Simulation summary

## Ru<sub>2</sub>IrSi<sub>3</sub> in P4/mmm, (1 1 0) slab, 4.2 Å film
TM results
remark: doubtful: it includes the strain energy of another functional's geometry
surface energy per unit area: 1.9 J/m^2

## MgGdIn in P-62m, neutral In vacancy (next to 3 Gd and 6 Mg), 27-atom cell, from the pure elements
MACE-MPA-0 (machine-learned potential) results
ΔE<sub>f</sub>: 2.1 eV

## SnPtO<sub>4</sub> in Cmmm, (1 0 0) slab, 13.1 Å film
BEEF-vdW results
surface energy per unit area: 1.4 J/m^2

## TaWS<sub>3</sub>Te in Cm, 2D sheet, 1 layer
r2SCAN+D3(BJ) results
energy of cleavage: 0.5 J/m^2

## rhombohedral lanthanum aluminium oxide, lead-on-lanthanum substitution, 1 in 8
r2SCAN meta-GGA results
calculated largest energy gap near the Fermi level: 4.204 eV
calculated highest occupied to lowest unoccupied eigenvalue gap: 0.145 eV
measured: undoped LaAlO3 (perovskite, R-3c): band gap 5.6 eV

## Co<sub>8</sub>Pt in I4/mmm, neutral oxygen in an interstitial position, 27-atom cell
DFT (PBEsol) results
electronic DOS in a window of about ±0.4 eV centered on the Fermi energy: 1.093 states/eV per atom
spin polarization P close to the Fermi level: -52.11 %
M<sub>tot</sub> per cell: 40.91 μB
maximum local spin moment: 1.747 μB

## K2TlCl3 in Immm, neutral Cl vacancy (site 2 of 2), 30-atom cell
HSE06 hybrid DFT results
calculated largest energy gap near the Fermi level: 3.110 eV
calculated highest occupied to lowest unoccupied eigenvalue gap: 0.946 eV
M<sub>tot</sub> per cell: 1 μB
maximum local spin moment: 0.146 μB

## CdZnTe2 in P1, Cu substituting for Zn (site 1 of 3), 1 in 6
DFT (PBEsol) results
calculated largest energy gap near the Fermi level: 0.786 eV
calculated highest occupied to lowest unoccupied eigenvalue gap: 0.000 eV

## BaCdOPo in P6<sub>3</sub>mc
HISS results
calculated lowest direct bandgap: 1.765 eV

## RuCu2O5 in C2/m
r2SCAN meta-GGA results
cell parameter a: 9.478 angstrom
cell length b: 6.417 angstrom
c: 8.397 angstrom

## Ag<sub>5</sub>CuSn<sub>2</sub> in Fmm2
AM05 results
electronic DOS in a window of about ±0.4 eV centered on the Fermi energy: 0.273 states/eV per atom

## Mo5S6Se4 in Cm
PET-MAD-S 1.6+D3(BJ) (machine-learned potential) results
remark: without LO-TO splitting
top zone-centre optical mode: 424 cm^-1

## RbBiF6 in R-3, neutral O interstitial, 24-atom cell
r2SCAN meta-GGA results
calculated highest occupied to lowest unoccupied eigenvalue gap: 2.258 eV

## KCdFCl2 in P21/m
HSE06 hybrid DFT results
volume per atom: 27 Å^3/atom

## ZnIn2SnAs4 in I-42m, Cd substituting for Zn, 1 in 4
HSE06 hybrid DFT results
calculated largest energy gap near the Fermi level: 0.457 eV
calculated highest occupied to lowest unoccupied eigenvalue gap: 0.457 eV

## Ba<sub>8</sub>Pt<sub>3</sub>Pd<sub>2</sub> in C2/m, (1 1 0) slab, 15.3 Å film
r2SCAN+rVV10+SOC results
remark: doubtful: the differences between the cells may be largely numerical noise or rounding
electron work function: 2.3 eV

## MgAgPdAl<sub>2</sub> in P-1
SOGGA results
E<sub>form</sub>: -0.4 eV per atom

## vanadium aluminium carbide MAX phase in P6<sub>3</sub>/mmc, germanium-on-aluminum substitution, 1 in 8
r2SCAN meta-GGA results
electronic DOS in a window of about ±0.4 eV centered on the Fermi energy: 0.537 states/eV per atom

## ZrSn<sub>2</sub>Se<sub>6</sub>, neutral zirconium antisite on the tin site in a sheet, 36-atom cell
DFT (PBEsol) results
calculated highest occupied to lowest unoccupied eigenvalue gap: 0.181 eV
calculated largest energy gap near the Fermi level: 0.231 eV

## Sc<sub>2</sub>Zr<sub>2</sub>Fe<sub>2</sub>SiGe<sub>3</sub> in Cm
r2SCAN meta-GGA results
E<sub>form</sub>: -0.7 eV per atom

## C11b Cr<sub>2</sub>Al in I4/mmm, iridium-on-chromium substitution, 1 in 18
SCAN+rVV10 results
electronic DOS in a window of about ±0.4 eV centered on the Fermi energy: 0.635 states/eV per atom

## TlAlMo2O8 in P-3m1, neutral O vacancy (1-fold site), 36-atom cell
HISS results
calculated highest occupied to lowest unoccupied eigenvalue gap: 3.190 eV

## TiSn<sub>3</sub>S<sub>4</sub>Te<sub>4</sub> in C2, vanadium-on-tin substitution (next to 2 S and 4 Te), 1 in 6
HSE06 hybrid DFT results
electronic DOS in a window of about ±0.4 eV centered on the Fermi energy: 0.214 states/eV per atom

## HfZrMoZn in P4mm, (1 1 0) slab, 9.5 Å film
r2SCAN meta-GGA results
avg. NN distance r<sub>NN</sub>: 2.789 angstrom
slab thickness d between the centres of the outermost atoms: 7.234 angstrom
shortest interatomic distance: 2.739 angstrom